First-principles data

[DD-PBE0] interstitial H in amorphous In-Si oxide (In:Si = 14:1) (remark: a learned potential made the glass; not checked against measurements; some of its traps are shallow in r2SCAN, and may ionise in a larger cell): SD over samples of the (+1/-1) charge-transition level between the most stable sites of each charge = 0.14 eV
[HSE06] a-In-Sn-Zn-O (In:Sn:Zn = 4:1:1) containing an H_i defect (remark: a learned potential made the glass; not checked against measurements; the RPA puts such levels lower in energy): inter-sample SD of the (+1/-1) defect transition level from each charge state's minimum-energy site (non-hydride configurations excluded at q = -1) = 0.11 eV
[HSE06] interstitial H in amorphous In-Sn-O with an In/Sn atomic ratio of 9/1 (remark: a learned potential made the glass; not checked against measurements; the RPA puts such levels lower in energy; some of its traps are shallow in r2SCAN, and may ionise in a larger cell): SD over samples of the (+1/-1) charge-transition level between the most stable sites of each charge = 0.06 eV